Compound & Space group & Case & Functional & Remark & Result & measured \\
\hline
trigonal GaPO4 (0001)/hexagonal WS2 (0001) heterojunction & - & - & r2SCAN+rVV10 with HSE06 band edges & - & hole barrier from the film into the substrate -2.75 eV; electron barrier from the substrate into the film 2.46 eV & - \\
cubic CaF2 (111)/cubic BAs (111)A heterojunction, coincidence cell 3 & - & - & r2SCAN+rVV10 with HSE06 band edges & - & hole barrier from the film into the substrate -6.07 eV; electron barrier from the substrate into the film 1.67 eV & - \\
Ti2AlN & P6_3/mmc, No. 194 & - & DFT (r2SCAN) & - & ρ 4.34 g/cm3; energy above the lowest-energy combination of other phases -41 meV/atom; cohesion energy 5.73 eV per atom; DOS(E_F) 0.46 per eV per atom & density 4.29 g/cm³ (hexagonal H phase, calculated from lattice parameters) \\
P63/m Si3N4(10-10) on Pnma Sb2S3(100) & - & - & r2SCAN+rVV10 & - & work per unit area to separate the interface into two free surfaces 0.941 J/m²; shortest film–substrate distance 2.05 Å; interface dipole Δ 0.675 eV & - \\
TiNi4PtAl2 & I4/mmm, No. 139 & partner: Cu(001) & DFT (r2SCAN) & - & r²SCAN adhesion energy per unit area on copper (001) 4.09 J/m²; wetting ratio with the copper (001) surface calculated using the r²SCAN meta-GGA 1.17 & - \\
NiAl (110)/monolayer MoTe2 junction & - & - & r2SCAN+rVV10 with HSE06 band edges & this method failed a lab check: a barrier's change between two contacts, against spectra & n-type SBH 0.560 eV; p-type SBH 0.815 eV & - \\
P3121 BeF2(10-10) on P2/c ScTaO4(010) & - & - & r2SCAN+rVV10 & - & work per unit area to separate the interface into two free surfaces 1.58 J/m²; shortest film–substrate distance 1.66 Å; interface dipole Δ 2.02 eV & - \\
SnSe (100) (Pnma)/rhombohedral Al2O3 (01-12) heterojunction, coincidence cell 2 & - & - & r2SCAN+rVV10 with HSE06 band edges & - & hole barrier from the film into the substrate 3.67 eV; electron barrier from the substrate into the film -3.54 eV & - \\
Zn4BeSi2O8(O2) & C222_1, No. 20 & - & TASK & - & calculated band gap 4.0 eV & - \\
P42/mnm SnO2(110) on P21/c Ag2SiS3(001) & - & - & r2SCAN+rVV10 with HSE06 band edges & - & hole barrier from the film into the substrate -2.48 eV; electron barrier from the substrate into the film -2.14 eV & - \\
Pnma GdScO3(001) on F-43m CdTe(110) & - & - & r2SCAN+rVV10 & - & work per unit area to separate the interface into two free surfaces 0.626 J/m²; shortest film–substrate distance 2.22 Å; interface dipole Δ -0.743 eV & - \\
cubic NaI (110)/trigonal PbSb2O6 (10-11) heterojunction & - & - & r2SCAN+rVV10 with HSE06 band edges & - & hole barrier from the film into the substrate 0.707 eV; electron barrier from the substrate into the film 1.96 eV & - \\
hexagonal Dy (10-11)/cubic CaF2 (111) & - & - & r2SCAN+rVV10 with HSE06 band edges & this method failed a lab check: a barrier's change between two metals on one substrate; 4f levels left out & n-type SBH 1.86 eV; p-type SBH 7.64 eV & - \\
orthorhombic SrSnO3 (010)/cubic Ge (100) interface & - & - & r2SCAN+rVV10 & - & work per unit area to separate the interface into two free surfaces 1.48 J/m²; shortest film–substrate distance 1.84 Å; interface dipole Δ -0.537 eV & - \\
hexagonal Ti5Si3 (10-10)/tetragonal HfO2 (100), coincidence cell 2 & - & - & r2SCAN+rVV10 with HSE06 band edges & this method failed a lab check: a barrier's change between two metals on one substrate & n-type SBH 1.36 eV; p-type SBH 4.95 eV & - \\
cubic LaAlO3 (100)/tetragonal SnO (001) heterojunction & - & - & r2SCAN+rVV10 with HSE06 band edges & - & hole barrier from the film into the substrate -3.23 eV; electron barrier from the substrate into the film 1.40 eV & - \\
Ti6AgIn & Amm2, No. 38 & - & DFT (r2SCAN) & - & mean atomic volume 18 Å^3/atom & - \\
β-Al0.5Ga1.5O3/β-Al1.5Ga0.5O3 on β-AlGaO3(−201) & - & - & a dielectric-dependent hybrid + SOC & this method failed a lab check: barrier for holes & hole barrier from the first layer into the second layer 0.361 eV & - \\
amorphous SiO2/HfO2 with an oxide layer of 75% Ba and 25% Te & - & - & DFT (r2SCAN) & a learned potential made the glass & ΔVt -1.06 V; thickness increase 3.23 Å; formation energy per cation from the crystalline oxide -1.33 eV & - \\
hexagonal Zr (0001)/cubic ZrB12 (100) interface, coincidence cell 2 & - & - & r2SCAN+rVV10 & - & work per unit area to separate the interface into two free surfaces 4.92 J/m²; shortest film–substrate distance 2.22 Å; work function difference (film minus the substrate) -0.483 eV & - \\
Hf on SiGe(110) & - & - & r2SCAN with HSE06 band edges & - & n-type SBH 0.595 eV; p-type SBH 0.439 eV & - \\
P63/mmc Er(0001) on P63/mmc Tm(0001) & - & - & r2SCAN+rVV10 & - & work per unit area to separate the interface into two free surfaces 2.75 J/m²; shortest film–substrate distance 3.44 Å; work function difference (film minus the substrate) -0.0121 eV & - \\
cubic AgBr (100)/monoclinic Al2O3 (100) interface & - & - & r2SCAN+rVV10 & - & work per unit area to separate the interface into two free surfaces 0.424 J/m²; shortest film–substrate distance 3.02 Å; interface dipole Δ 0.0570 eV & - \\
Fm-3m NaCl(100) on Fd-3m Ge(100), fit 3 & - & - & r2SCAN+rVV10 & - & work per unit area to separate the interface into two free surfaces 0.280 J/m²; shortest film–substrate distance 2.56 Å; interface dipole Δ -0.923 eV & - \\